DFT results

formula & space group & system & method & remark & specific surface energy [J/m^2] \\
\hline
PtNiGeSi & P21/m & (010) surface, 7.1 Å film & r2SCAN meta-GGA & - & 1.57 \\
ordered AlP$_{0.5}$As$_{0.5}$ & Pmn2$_1$, No. 31 & (100) slab, 3.9 Å thick & DFT-LDA & doubtful: it includes the strain energy of another functional's geometry & 0.81 \\
ordered chalcopyrite SnZnP$_2$ & - & (110) slab, 4.0 Å thick & DFT (PBEsol) & - & 0.67 \\
tetragonal WSi$_2$ & - & (001) slab, 11.7 Å thick & WC & doubtful: it includes the strain energy of another functional's geometry & 2.71 \\